First-principles data

formula	symmetry	case	method	surface energy σ [J/m²]
ZnSiO$_3$	C2/m	(100) surface plane, 14.9 Å film	PBE	1.44
TiGe$_2$O$_6$	C2	(001) surface plane, 17.6 Å film	SevenNet-0 (machine-learned potential)	0.42